Simulation summary

Calculations on RhGe₂ [C2/m] with r²SCAN yield a zz component of the Rh electric-field-gradient tensor in its principal axis system of 3.48 ×10²¹ V/m² and an electric field gradient asymmetry η at the rhodium nucleus of 0.87.
With r2SCAN+rVV10, we obtain for Cs₂AuBr₄ [P4/mmm] a zz component of the Cs electric-field-gradient tensor in its principal axis system of -3.10 ×10²¹ V/m², an electric field gradient asymmetry η at the cesium nucleus of 0.54, an unsigned quadrupole coupling constant (QCC) of Cs of 0.257 MHz, a highest ν_NQR(Cs) of 0.053 MHz, a zz component of the Br electric-field-gradient tensor in its principal axis system of 36.8 ×10²¹ V/m² and an electric field gradient asymmetry η at the bromine nucleus of 0.18.
With r²SCAN, we obtain for Er₂Mo₂C₃ [C2/m] a zz component of the Mo electric-field-gradient tensor in its principal axis system of -18.0 ×10²¹ V/m², an electric field gradient asymmetry η at the molybdenum nucleus of 0.35, an unsigned quadrupole coupling constant (QCC) of Mo of 9.58 MHz and a highest ν_NQR(Mo) of 2.81 MHz.
With r2SCAN+rVV10, we obtain for Ni₃CoTe₈ [C2/m] a zz component of the Co electric-field-gradient tensor in its principal axis system of 2.09 ×10²¹ V/m², an electric field gradient asymmetry η at the cobalt nucleus of 0.12, an unsigned quadrupole coupling constant (QCC) of Co of 21.2 MHz and a highest ν_NQR(Co) of 4.53 MHz.
Calculations on Rb₂MgBrCl₃ [Immm] with r2SCAN+rVV10 yield a zz component of the Rb electric-field-gradient tensor in its principal axis system of -1.63 ×10²¹ V/m², an electric field gradient asymmetry η at the rubidium nucleus of 0.21, an unsigned quadrupole coupling constant (QCC) of Rb of 5.25 MHz, a highest ν_NQR(Rb) of 2.64 MHz, a zz component of the Mg electric-field-gradient tensor in its principal axis system of -0.59 ×10²¹ V/m² and an electric field gradient asymmetry η at the magnesium nucleus of 0.77.
Calculations on Y₂Ni₅C₃ [P4/mbm] with r²SCAN yield a zz component of the Y electric-field-gradient tensor in its principal axis system of 5.52 ×10²¹ V/m² and an electric field gradient asymmetry η at the yttrium nucleus of 0.29.
With r²SCAN, we obtain for AgAu₈Ga₂ [C2/m] a zz component of the Ag electric-field-gradient tensor in its principal axis system of -3.56 ×10²¹ V/m², an electric field gradient asymmetry η at the silver nucleus of 0.31, a zz component of the Ga electric-field-gradient tensor in its principal axis system of -5.74 ×10²¹ V/m², an electric field gradient asymmetry η at the gallium nucleus of 0.77, an unsigned quadrupole coupling constant (QCC) of Ga of 23.7 MHz and a highest ν_NQR(Ga) of 13.0 MHz.
Calculations on LiLuCl₄ [P2/c] with r2SCAN+rVV10 yield a zz component of the Li electric-field-gradient tensor in its principal axis system of -0.042 ×10²¹ V/m², an electric field gradient asymmetry η at the lithium nucleus of 0.31, an unsigned quadrupole coupling constant (QCC) of Li of 0.040 MHz, a highest ν_NQR(Li) of 0.021 MHz, a zz component of the Lu electric-field-gradient tensor in its principal axis system of -4.18 ×10²¹ V/m² and an electric field gradient asymmetry η at the lutetium nucleus of 0.48.